Calculated properties

hafnia (HfO2) [Pca2_1], (La_Hf–V_O) defect complex, charge-state-specific ground-state geometry; HSE06 (remark: not checked against measurements); minimum eigenvalue of the elastic dipole tensor P(q = +1), electron chemical potential at the VBM (positive for a defect that expands the host) 8.3 eV; elastic dipole P_mid (intermediate eigenvalue, positive for outward expansion of the crystal), charge +1, EF = VBM 12.5 eV; largest elastic dipole eigenvalue at charge +1, Fermi energy at the valence-band maximum (positive if the lattice expands) 14.5 eV